1. melt-quenched amorphous InGaZnO4 (quench rate 3 K/ps), O atom (bonded to 1 In, 1 Ga and 2 Zn; 3.80 Å from the defect) at an O vacancy holding one H (charge +1; as H on metal; the missing O was bonded to 3 Ga; nearest metals Ga at 1.6 Å, Ga at 2.1 Å, Ga at 2.7 Å, Ga at 2.8 Å and In at 3.3 Å): LAK on r2SCAN geometries (remark: such values missed their lab check; a learned potential made the glass; includes a lasting rearrangement of the glass; the sign means little, as η is near 1) quadrupole coupling C_Q of ¹⁷O -2.91 MHz
2. amorphous In-Zn-O with In:Zn = 1:2, O atom (bonded to 1 In and 3 Zn at 1.94 to 2.12 Å) (the 3rd highest in coupling of 3 such), defect-free, quenched sample 1: r²SCAN (remark: such values missed their lab check; a learned potential made the glass) quadrupole coupling C_Q of ¹⁷O -2.11 MHz, field-gradient asymmetry η 0.51